Simulation summary

formula & system & method & remark & longest molybdenum-bromine bond length in the adsorbate [Å] \\
\hline
MoBr4 on silicon-terminated tetragonal MoSi2(112) with a pre-existing N(CH3)2 coverage of 4.0 per nm² & slab cell with a surface area of 1.24 nm² & rev-vdW-DF2 & an adsorbed state may be short-lived & 2.44 \\